{"compound": "ZrTa5C6", "space_group": "P2/m", "method": "PBEsol", "density of states within about 0.4 eV of the Fermi level [states/eV per atom]": 0.301}